Computed values

* CsCrF6 (R-3): r²SCAN+U ΔE for F₂ release 1.55 eV per molecule, relative mass loss Δm/m_0 for the first F₂ release step 6.4 %